- SnPt2S2Te3Se, atomically thin sheet: MACE-MPA-0+D3(BJ) (machine-learned potential) alloy formation energy referenced to the corresponding SnPt2S2Se4 and SnPt2S2Te4 sheets -3.902 meV/atom
- SnPt2S2Te2Se2, atomically thin sheet: MACE-MPA-0+D3(BJ) (machine-learned potential) alloy formation energy referenced to the corresponding SnPt2S2Se4 and SnPt2S2Te4 sheets -3.679 meV/atom